Computed values

Formula & Case & Functional & Remark & Result \\
\hline
Pd_Ir defect 2.2 Å below the Ir(111) surface & - & RPBE on rescaled rev-vdW-DF2 geometries & the same calculation in rev-vdW-DF2 missed its lab check on pure metals & E_f(Pd_Ir) with respect to solid Pd and Ir 0.41 eV; ΔE_seg (this site minus the equivalent site at 4.4 Å depth) -0.03 eV \\
isolated neutral Kr–Sb diatomic system & spin treatment: unrestricted, state: lowest found & scalar-relativistic r2SCAN & - & ⟨S^2⟩ at 0.3 Å separation 3.78; ⟨S^2⟩ at 0.35 Å separation 3.77; ⟨S^2⟩ at 0.4 Å separation 3.75; ⟨S^2⟩ at 0.45 Å separation 8.76; ⟨S^2⟩ at 0.5 Å separation 8.76; ⟨S^2⟩ at 0.6 Å separation 8.76 \\